Simulation summary

* gas-phase reaction WO2(OH)2 → WO2(OH) + OH: r2SCAN-D4//PBE0-D3(BJ) (remark: not checked against measurements) BDE at 298 K 493.3 kJ mol⁻¹